First-principles data

* ZnO, nitrogen-sodium pair (NO–NaZn), charge +2, spin 1, about C1 symmetry, nucleus: Na with 3 O at 2.13 to 2.21 Å and 1 N at 2.77 Å, part of the defect, 2.77 Å from the atom with the most spin: r²SCAN on HSE06 geometries (remark: the isotropic part lacks core polarization) isotropic part of the sodium-23 hyperfine tensor 4.14 MHz, anisotropic HFCC b for Na-23 (A_parallel = a + 2b) 1.26 MHz
* MgO, gallium-sodium pair (GaMg–NaMg), charge -1, spin 1/2, about C2v symmetry, nucleus: Na with 6 O at 2.21 to 2.23 Å, part of the defect, 2.89 Å from the atom with the most spin: r²SCAN on HSE06 geometries (remark: this charge is never the stable one; the isotropic part lacks core polarization) isotropic part of the sodium-23 hyperfine tensor 2.70 MHz, anisotropic HFCC b for Na-23 (A_parallel = a + 2b) 0.35 MHz
* α-quartz SiO2 in P3221, Sn on Si's site next to interstitial Na, charge 0, spin 1/2, about C1 symmetry, nucleus: Na with 6 O at 2.19 to 2.42 Å, part of the defect, 2.89 Å from the atom with the most spin: r²SCAN on HSE06 geometries (remark: the isotropic part lacks core polarization) isotropic part of the sodium-23 hyperfine tensor 1.63 MHz, anisotropic HFCC b for Na-23 (A_parallel = a + 2b) 0.35 MHz